First-principles data

With r2SCAN molecular dynamics, we obtain for the recoil ejection of N from the surface of bare TiN(100) (kick 50° from the outward normal at a random open azimuth to the N atom, which has 5 N-Ti bonds to the surface and is outermost, 0.71 nm² cell at 0 K) (remark: not checked against measurements) a residual outward Ek of escaped N (est., E_recoil = 12.61 eV) of 0.42 eV and a residual outward Ek of escaped N (est., E_recoil = 18.69 eV) of 3.66 eV.

Calculations on Si substituting for Ti at the metastable form of the coincidence interface of C54 TiSi2(001) with N-terminated wurtzite AlN(000-1) (substituting for Ti 0.8 Å from the interface plane, one antisite atom per 0.79 nm², matched at 4:9 surface cells, rotated by 0.1°, AlN strained by 2.5% and 1.9%, with a the shortest axis and c the longest) with r²SCAN (remark: not checked against measurements; an idealized interface, with no sites tried inside the AlN; the clean interface may be only metastable; the antisite atom relaxes over 1 Å off that site) yield a segregation energy relative to a substitutional site in bulk TiSi2 (negative = favorable segregation) of -3.41 eV.

Calculations on the gas-phase ion-pair formation e⁻ + AsH(iPr) → AsH⁻ + iPr⁺ + e⁻ with ωB97M-V//ωB97X-D3(BJ) (remark: not checked against measurements) yield a thermodynamic energy threshold E_thr at 0 K of 8.48 eV.

Calculations on the splitting of a free FSO3H molecule into neutral SO2(OH) and F fragments (parent molecule: fluorosulfonic acid) with ωB97M-V//ωB97X-D3(BJ) (remark: not checked against measurements) yield a BDE at 0 K of 4.57 eV.

Calculations on the reaction Si-O + HCl → Si-Cl + H-O of one molecule with one Si-O bond in glassy Si2N2O (at one 1.63 Å bond picked for a low transition state and for a low product, with the attacked Si bonded to 3 O and 1 N, and the leaving O to 2 Si at an angle of 120° to the bond) with PBE0-D3(BJ) on r2SCAN+rVV10 geometries (remark: not checked against measurements; a learned potential made the glass) yield a pre-reaction complex (PRC) formation energy from the free gas molecule and the empty glass host of -0.08 eV.

Calculations on a slab of hexagonal wurtzite Ga0.67Sc0.33N(0001) in contact on both sides with the N-terminated surface of short-circuited MoN(0001) electrodes (8 cation planes thick, ordered alloy with zigzag chains of the rarer cation, NiAs-type MoN strained to fit the film, abrupt single-domain model, at the interface that the polarization points toward) with r2SCAN+rVV10 (remark: not checked against measurements; an electrode reconstructed) yield an interface distance d from the film's terminal cations to the electrode's first atomic layer of 1.98 Å, a vertical buckling in the electrode's terminating layer at the interface of 0.06 Å, a net Bader charge on the half of the electrode adjacent to the interface of -5.08 e/nm², an average net Bader charge of the outermost N in the film of -1.63 e and a max. height of film N above the film's terminating cation layer of -0.62 Å.

With r2SCAN on r2SCAN+rVV10 geometries, we obtain for a C atom (bonded to 3 H and N; one of 2 alike) of intact adsorbed HNMe2 on clean Mo(110) (coverage 0.89 per nm²) a C Bader charge (ground state) of 0.29 e, a C Bader charge (core-hole state, incl. hole charge) of -0.82 e and an increase in the adsorbate's Bader electron population with the core hole (an overestimate of the charge transfer) of 0.40.

Calculations on a freestanding 0.49 nm (100) film of PtAl (P213) (4 atomic layers, both faces Al/Pt-terminated and cut 0.92 Å above the next Al/Pt layer, 300 K, current along the less conductive in-plane <100> axis) with PBEsol on rescaled r2SCAN geometries (remark: not checked against measurements) yield a conductance per unit width in the ballistic limit (Fermi energy shifted by -0.2 eV) of 4.54 G₀/nm, a conductance per unit width in the ballistic limit (Fermi energy shifted by -0.1 eV) of 4.87 G₀/nm, a conductance per unit width in the ballistic limit (Fermi energy shifted by +0.1 eV) of 4.18 G₀/nm and a conductance per unit width in the ballistic limit (Fermi energy shifted by +0.2 eV) of 4.29 G₀/nm.